AlF3, recoiling F atom, α-AlF3 structure, bonded to 2 Al, 176-atom cell at 0 K, kicked about 3° off [10-10], 49° from pointing at a bonded neighbour, on a line that passes 0.3 Å from the F atom 5.0 Å ahead
functional: r2SCAN molecular dynamics
remark: not checked against measurements; from the kinematics of one head-on collision with a free atom
threshold H ion energy for any lasting displacement damage: 148 eV
threshold He ion energy for any lasting displacement damage: 49.4 eV
threshold B ion energy for any lasting displacement damage: 30.7 eV
threshold F ion energy for any lasting displacement damage: 28.4 eV
threshold Ar ion energy for any lasting displacement damage: 32.5 eV
threshold As ion energy for any lasting displacement damage: 44.0 eV